First-principles data

La4TiO4Se4 in #12, conduction-band electrons
functional: HSE06+SOC
Seebeck coefficient at 600 K and a carrier concentration of 1e+18 cm⁻³: -645 uV/K
Seebeck coefficient at 600 K and a carrier concentration of 1e+19 cm⁻³: -446 uV/K
Seebeck coefficient at 600 K and a carrier concentration of 1e+20 cm⁻³: -245 uV/K
Seebeck coefficient at 600 K and a carrier concentration of 1e+21 cm⁻³: -28 uV/K

ordered Ba1.5Ca0.5GeO3 in #164, free holes
functional: HSE06+SOC
Seebeck coefficient at 600 K and a carrier concentration of 1e+18 cm⁻³: 590 uV/K
Seebeck coefficient at 600 K and a carrier concentration of 1e+19 cm⁻³: 393 uV/K
Seebeck coefficient at 600 K and a carrier concentration of 1e+20 cm⁻³: 205 uV/K
Seebeck coefficient at 600 K and a carrier concentration of 1e+21 cm⁻³: 67 uV/K

ordered LiTa0.5Nb0.5O3 in #99, free holes
functional: r2SCAN+SOC
Seebeck coefficient at 600 K and a carrier concentration of 1e+18 cm⁻³: 785 uV/K
Seebeck coefficient at 600 K and a carrier concentration of 1e+19 cm⁻³: 586 uV/K
Seebeck coefficient at 600 K and a carrier concentration of 1e+20 cm⁻³: 388 uV/K
Seebeck coefficient at 600 K and a carrier concentration of 1e+21 cm⁻³: 191 uV/K

YBiO4 in #14, conduction-band electrons
functional: r2SCAN+SOC
Seebeck coefficient at 600 K and a carrier concentration of 1e+18 cm⁻³: -485 uV/K
Seebeck coefficient at 600 K and a carrier concentration of 1e+19 cm⁻³: -290 uV/K
Seebeck coefficient at 600 K and a carrier concentration of 1e+20 cm⁻³: -122 uV/K
Seebeck coefficient at 600 K and a carrier concentration of 1e+21 cm⁻³: -42 uV/K

LiDyO2 in Pnma, holes
functional: HSE06 hybrid DFT
Seebeck coefficient at 600 K and a carrier concentration of 1e+18 cm⁻³: 856 uV/K
Seebeck coefficient at 600 K and a carrier concentration of 1e+19 cm⁻³: 658 uV/K
Seebeck coefficient at 600 K and a carrier concentration of 1e+20 cm⁻³: 459 uV/K
Seebeck coefficient at 600 K and a carrier concentration of 1e+21 cm⁻³: 262 uV/K

Li2MgSi in #215, conduction-band electrons
functional: r2SCAN+SOC
remark: The undoped crystal's own electrons and holes change the coefficient by 10 μV/K or more up to 10¹⁹ per cm³ at 600 K and up to 10²⁰ at 900 K, and the second set's often at heavier doping and lower temperature too. Those values, of which some even have their sign reversed, hang on the gap, and on giving electrons and holes the same relaxation time. r2SCAN usually makes a gap too narrow. HSE06 gives these bands a gap of 0.49 eV
Seebeck coefficient at 600 K and a carrier concentration of 1e+18 cm⁻³: 81 uV/K
Seebeck coefficient at 600 K and a carrier concentration of 1e+19 cm⁻³: -209 uV/K
Seebeck coefficient at 600 K and a carrier concentration of 1e+20 cm⁻³: -204 uV/K
Seebeck coefficient at 600 K and a carrier concentration of 1e+21 cm⁻³: -63 uV/K

strontium orthoplumbate in #55, conduction-band electrons
functional: HSE06+SOC
Seebeck coefficient at 600 K and a carrier concentration of 1e+18 cm⁻³: -468 uV/K
Seebeck coefficient at 600 K and a carrier concentration of 1e+19 cm⁻³: -273 uV/K
Seebeck coefficient at 600 K and a carrier concentration of 1e+20 cm⁻³: -107 uV/K

Cu2CrS4 in #121, conduction-band electrons
functional: r2SCAN+SOC
remark: The undoped crystal's own electrons and holes change the coefficient by 10 μV/K or more up to 10²⁰ per cm³ at 600 K and up to 10²⁰ at 900 K, and the second set's often at heavier doping and lower temperature too. Those values, of which some even have their sign reversed, hang on the gap, and on giving electrons and holes the same relaxation time. r2SCAN usually makes a gap too narrow. HSE06 gives these bands a gap of 1.15 eV
Seebeck coefficient at 600 K and a carrier concentration of 1e+18 cm⁻³: 205 uV/K
Seebeck coefficient at 600 K and a carrier concentration of 1e+19 cm⁻³: -46 uV/K
Seebeck coefficient at 600 K and a carrier concentration of 1e+20 cm⁻³: -344 uV/K
Seebeck coefficient at 600 K and a carrier concentration of 1e+21 cm⁻³: -193 uV/K

ErAlGe in #63, conduction-band electrons
functional: r2SCAN+SOC
remark: The undoped crystal's own electrons and holes change the coefficient by 10 μV/K or more up to 10²¹ per cm³ at 300 K, up to 10²¹ at 600 K and up to 10²¹ at 900 K, and the second set's often at heavier doping and lower temperature too. Those values, of which some even have their sign reversed, hang on the overlap, and on giving electrons and holes the same relaxation time. r2SCAN can close a real gap
Seebeck coefficient at 600 K and a carrier concentration of 1e+18 cm⁻³: 11 uV/K
Seebeck coefficient at 600 K and a carrier concentration of 1e+19 cm⁻³: 11 uV/K
Seebeck coefficient at 600 K and a carrier concentration of 1e+20 cm⁻³: 11 uV/K
Seebeck coefficient at 600 K and a carrier concentration of 1e+21 cm⁻³: 9 uV/K

BiSc(BO3)2 in #148, free holes
functional: r2SCAN+SOC
Seebeck coefficient at 600 K and a carrier concentration of 1e+18 cm⁻³: 801 uV/K
Seebeck coefficient at 600 K and a carrier concentration of 1e+19 cm⁻³: 603 uV/K
Seebeck coefficient at 600 K and a carrier concentration of 1e+20 cm⁻³: 404 uV/K
Seebeck coefficient at 600 K and a carrier concentration of 1e+21 cm⁻³: 208 uV/K

stannite-type Cu2HgGeS4, free holes
functional: HSE06+SOC
Seebeck coefficient at 600 K and a carrier concentration of 1e+18 cm⁻³: 659 uV/K
Seebeck coefficient at 600 K and a carrier concentration of 1e+19 cm⁻³: 462 uV/K
Seebeck coefficient at 600 K and a carrier concentration of 1e+20 cm⁻³: 275 uV/K
Seebeck coefficient at 600 K and a carrier concentration of 1e+21 cm⁻³: 117 uV/K

BaAl4S7 in #31, conduction-band electrons
functional: r2SCAN+SOC
Seebeck coefficient at 600 K and a carrier concentration of 1e+18 cm⁻³: -548 uV/K
Seebeck coefficient at 600 K and a carrier concentration of 1e+19 cm⁻³: -352 uV/K
Seebeck coefficient at 600 K and a carrier concentration of 1e+20 cm⁻³: -178 uV/K
Seebeck coefficient at 600 K and a carrier concentration of 1e+21 cm⁻³: -81 uV/K

HgZnTe2 in Pmn21, holes
functional: r2SCAN+SOC
remark: The undoped crystal's own electrons and holes change the coefficient by 10 μV/K or more up to 10¹⁸ per cm³ at 600 K and up to 10¹⁹ at 900 K, and the second set's often at heavier doping and lower temperature too. Those values, of which some even have their sign reversed, hang on the gap, and on giving electrons and holes the same relaxation time. r2SCAN usually makes a gap too narrow. HSE06 gives these bands a gap of 0.72 eV
Seebeck coefficient at 600 K and a carrier concentration of 1e+18 cm⁻³: 303 uV/K
Seebeck coefficient at 600 K and a carrier concentration of 1e+19 cm⁻³: 292 uV/K
Seebeck coefficient at 600 K and a carrier concentration of 1e+20 cm⁻³: 147 uV/K
Seebeck coefficient at 600 K and a carrier concentration of 1e+21 cm⁻³: 53 uV/K

Li3Ba2TaN4 in #15, free holes
functional: HSE06+SOC
Seebeck coefficient at 600 K and a carrier concentration of 1e+18 cm⁻³: 789 uV/K
Seebeck coefficient at 600 K and a carrier concentration of 1e+19 cm⁻³: 591 uV/K
Seebeck coefficient at 600 K and a carrier concentration of 1e+20 cm⁻³: 392 uV/K
Seebeck coefficient at 600 K and a carrier concentration of 1e+21 cm⁻³: 194 uV/K

Ca2(CN2)F2 in P-3m1, holes
functional: r2SCAN+SOC
remark: The holes are so heavy that they may hop rather than move in bands, which the calculation assumes
Seebeck coefficient at 600 K and a carrier concentration of 1e+18 cm⁻³: 845 uV/K
Seebeck coefficient at 600 K and a carrier concentration of 1e+19 cm⁻³: 647 uV/K
Seebeck coefficient at 600 K and a carrier concentration of 1e+20 cm⁻³: 448 uV/K
Seebeck coefficient at 600 K and a carrier concentration of 1e+21 cm⁻³: 251 uV/K

lead bromide hydroxide in #62, conduction-band electrons
functional: HSE06+SOC
Seebeck coefficient at 600 K and a carrier concentration of 1e+18 cm⁻³: -669 uV/K
Seebeck coefficient at 600 K and a carrier concentration of 1e+19 cm⁻³: -471 uV/K
Seebeck coefficient at 600 K and a carrier concentration of 1e+20 cm⁻³: -276 uV/K
Seebeck coefficient at 600 K and a carrier concentration of 1e+21 cm⁻³: -106 uV/K

Bi3ScS6 in #11, conduction-band electrons
functional: r2SCAN+SOC
remark: The undoped crystal's own electrons and holes change the coefficient by 10 μV/K or more up to 10¹⁹ per cm³ at 900 K, and the second set's often at heavier doping and lower temperature too. Those values hang on the gap, and on giving electrons and holes the same relaxation time. r2SCAN usually makes a gap too narrow. HSE06 gives these bands a gap of 1.07 eV
Seebeck coefficient at 600 K and a carrier concentration of 1e+18 cm⁻³: -574 uV/K
Seebeck coefficient at 600 K and a carrier concentration of 1e+19 cm⁻³: -380 uV/K
Seebeck coefficient at 600 K and a carrier concentration of 1e+20 cm⁻³: -193 uV/K
Seebeck coefficient at 600 K and a carrier concentration of 1e+21 cm⁻³: -30 uV/K

magnesium dimolybdate in #4, conduction-band electrons
functional: r2SCAN+SOC
remark: The electrons are so heavy that they may hop rather than move in bands, which the calculation assumes
Seebeck coefficient at 600 K and a carrier concentration of 1e+18 cm⁻³: -785 uV/K
Seebeck coefficient at 600 K and a carrier concentration of 1e+19 cm⁻³: -587 uV/K
Seebeck coefficient at 600 K and a carrier concentration of 1e+20 cm⁻³: -388 uV/K
Seebeck coefficient at 600 K and a carrier concentration of 1e+21 cm⁻³: -192 uV/K

BaAg2MgV2O8 in P-3, electrons
functional: HSE06+SOC
Seebeck coefficient at 600 K and a carrier concentration of 1e+18 cm⁻³: -737 uV/K
Seebeck coefficient at 600 K and a carrier concentration of 1e+19 cm⁻³: -539 uV/K
Seebeck coefficient at 600 K and a carrier concentration of 1e+20 cm⁻³: -347 uV/K
Seebeck coefficient at 600 K and a carrier concentration of 1e+21 cm⁻³: -184 uV/K

Sr3Rh8B6 in #69, conduction-band electrons
functional: r2SCAN+SOC
remark: The undoped crystal's own electrons and holes change the coefficient by 10 μV/K or more up to 10²¹ per cm³ at 300 K, up to 10²¹ at 600 K and up to 10²¹ at 900 K, and the second set's often at heavier doping and lower temperature too. Those values, of which some even have their sign reversed, hang on the overlap, and on giving electrons and holes the same relaxation time. r2SCAN can close a real gap. HSE06 gives these bands no gap
Seebeck coefficient at 600 K and a carrier concentration of 1e+18 cm⁻³: 2 uV/K
Seebeck coefficient at 600 K and a carrier concentration of 1e+19 cm⁻³: 2 uV/K
Seebeck coefficient at 600 K and a carrier concentration of 1e+20 cm⁻³: 3 uV/K
Seebeck coefficient at 600 K and a carrier concentration of 1e+21 cm⁻³: 7 uV/K

lutetium orthoniobate in #12, free holes
functional: r2SCAN+SOC
remark: The holes are so heavy that they may hop rather than move in bands, which the calculation assumes
Seebeck coefficient at 600 K and a carrier concentration of 1e+18 cm⁻³: 840 uV/K
Seebeck coefficient at 600 K and a carrier concentration of 1e+19 cm⁻³: 642 uV/K
Seebeck coefficient at 600 K and a carrier concentration of 1e+20 cm⁻³: 444 uV/K
Seebeck coefficient at 600 K and a carrier concentration of 1e+21 cm⁻³: 245 uV/K

BaLaAuSeS2 in #63, free holes
functional: HSE06+SOC
Seebeck coefficient at 600 K and a carrier concentration of 1e+18 cm⁻³: 639 uV/K
Seebeck coefficient at 600 K and a carrier concentration of 1e+19 cm⁻³: 442 uV/K
Seebeck coefficient at 600 K and a carrier concentration of 1e+20 cm⁻³: 257 uV/K
Seebeck coefficient at 600 K and a carrier concentration of 1e+21 cm⁻³: 100 uV/K

Ca3Ga5 in #63, free holes
functional: HSE06+SOC
Seebeck coefficient at 600 K and a carrier concentration of 1e+18 cm⁻³: 12 uV/K
Seebeck coefficient at 600 K and a carrier concentration of 1e+19 cm⁻³: 12 uV/K
Seebeck coefficient at 600 K and a carrier concentration of 1e+20 cm⁻³: 12 uV/K
Seebeck coefficient at 600 K and a carrier concentration of 1e+21 cm⁻³: 9 uV/K

ordered CdTe0.5Se0.5 in #156, free holes
functional: HSE06+SOC
Seebeck coefficient at 600 K and a carrier concentration of 1e+18 cm⁻³: 505 uV/K
Seebeck coefficient at 600 K and a carrier concentration of 1e+19 cm⁻³: 311 uV/K
Seebeck coefficient at 600 K and a carrier concentration of 1e+20 cm⁻³: 144 uV/K
Seebeck coefficient at 600 K and a carrier concentration of 1e+21 cm⁻³: 50 uV/K